First-principles data

Crystal  Space group  Method  Remark  Result
Cs2DyErSe4  P-3m1  r2SCAN+rVV10  -  effective mass of holes in the a–b plane 0.60 m0
GdIn$_3$S$_6$  No. 11  r²SCAN  -  μ_Gd 6.98 Bohr magnetons
Rb2LaPrO4  No. 10  r²SCAN  4f levels left out  distance to the convex hull 0.0 meV per atom; calculated density 5.47 g/cm³
NbRuP  No. 62  r²SCAN  -  mean Bader atomic volume of niobium 13.1 Å³; mean Bader atomic volume of ruthenium 14.9 Å³; mean Bader atomic volume of phosphorus 14.3 Å³
Ag8SiS6  Pmn21  r²SCAN  -  ΔH$_f$ -0.29 eV per atom
Cs2PdI3Br  No. 38  r2SCAN+rVV10  -  electron effective mass along b 0.48 m0; c-axis electron effective mass 0.59 m0; a-axis electron effective mass 12 m0
TaVF6  R-3m  r2SCAN+U  -  size of the spin moment per tantalum atom with spin-orbit interaction included 0.35 Bohr magnetons; size of the spin moment per vanadium atom with spin-orbit interaction included 2.25 Bohr magnetons; total spin magnetic moment with spin-orbit coupling 2.04 μB per formula unit
C$_{20}$H$_{14}$F$_4$O$_4$  No. 2  r2SCAN+rVV10  -  per-atom electron population of the occupied C(2p) states 2.6; occupied C 2p band center relative to the valence band maximum -5.00 eV; per-atom electron population of the occupied H(1s) states 0.7; occupied H 1s band center relative to the valence band maximum -5.72 eV; per-atom electron population of the occupied O(2p) states 4.4; occupied O 2p band center relative to the valence band maximum -4.10 eV
La$_2$Mg$_4$IrCu  No. 38  r²SCAN  -  ω$_p$ 2.88 eV; rms band velocity at the Fermi level 3.85 ×10⁵ m/s; λ × ρ$_0$ 25.0 ×10⁻¹⁶ Ω m²; lowest plasma frequency ω$_p$ 1.77 eV; ħω_p (max) 4.00 eV; best-axis ρλ 13.8 ×10⁻¹⁶ Ω m²
Nb3GaCN  P-3m1  r²SCAN  -  reflectance at 450 nm 56 %; reflectance at 550 nm 66 %; reflectance at 633 nm 63 %; reflectance at 650 nm 63 %
Tl$_2$NbBr$_4$F$_2$  No. 139  r2SCAN+rVV10  -  effective mass of holes in the a–b plane 2.3 m0; effective hole mass along the crystallographic c axis 1.5 m0
ordered Sr$_{0.5}$Ca$_{0.5}$In$_{0.5}$Ga$_{0.5}$  No. 216  r²SCAN  -  dip position in the reflection spectrum 520 nm; reflectance at the dip minimum 48 %
Hf2Ga2Al  Fdd2  r²SCAN  -  elastic stiffness C11 258 GPa; elastic stiffness C12 76.1 GPa; elastic stiffness C13 59.5 GPa; elastic stiffness C22 214 GPa; elastic stiffness C23 89.3 GPa; elastic stiffness C33 249 GPa
Pu$_2$Pt$_2$In  No. 127  r²SCAN  -  average volume per atom 22.8 A^3/atom
YPd3AuB  P6/mmm  r²SCAN  -  per-atom electron population of the occupied Y(4d) states 1.8; occupied Y 4d band center relative to the Fermi level -3.10 eV; per-atom electron population of the occupied Pd(4d) states 9.2; occupied Pd 4d band center relative to the Fermi level -3.84 eV; per-atom electron population of the occupied Au(5d) states 9.7; occupied Au 5d band center relative to the Fermi level -4.64 eV
Ba$_3$Ag$_4$Au$_2$  No. 12  r²SCAN  -  shortest Ag–Ag bond length 2.77 angstrom; nearest-neighbour Ag–Au distance 2.80 angstrom; nearest-neighbour Ba–Au distance 3.51 angstrom
YAlTe3  Ama2  HSE06  -  calculated minimum direct band gap 1.65 eV; calculated energy gap including spin-orbit interaction 1.42 eV; calculated min. direct gap (incl. SOC) 1.45 eV
Ba$_6$Pt$_2$Au  No. 162  r2SCAN+rVV10  -  average volume per atom 46.0 A^3/atom
Ca$_3$BiO$_6$  No. 148  r²SCAN  -  principal EFG component V$_{zz}$ at the Ca site -1.77 ×10²¹ V/m²; EFG asymmetry parameter η at the Ca site 0.25; Ca NQCC (absolute value) 1.75 MHz; highest Ca NQR frequency 0.372 MHz
RbGeCl$_3$ (rubidium germanium trichloride)  No. 11  r2SCAN+rVV10  -  band-gap shift per unit pressure -75.1 meV/GPa; calculated hydrostatic deformation potential of the gap (dE_g/dlnV) 1.06 eV; calculated logarithmic volume derivative of the minimum direct bandgap 1.04 eV; bulk modulus (K) 14.1 GPa
CaSc$_5$Pd$_6$  No. 65  r²SCAN  -  per-atom electron population of the occupied Sc(3d) states 1.7; occupied Sc 3d band center relative to the Fermi level -2.37 eV; per-atom electron population of the occupied Pd(4d) states 9.3; occupied Pd 4d band center relative to the Fermi level -3.57 eV
PtS$_2$ (platinum disulphide)  No. 62  r²SCAN  -  band-gap shift per unit pressure -19.6 meV/GPa; calculated hydrostatic deformation potential of the gap (dE_g/dlnV) 1.64 eV; calculated logarithmic volume derivative of the minimum direct bandgap -0.11 eV; bulk modulus (K) 83.8 GPa
Li2SiSeS2  Cmc21  r²SCAN  -  nearest-neighbour Si–S distance 2.08 angstrom; nearest-neighbour Si–Se distance 2.33 angstrom; nearest-neighbour Li–S distance 2.42 angstrom
La$_2$Be$_2$SiO$_7$  No. 113  r²SCAN  -  electron effective mass m* 9.30 m0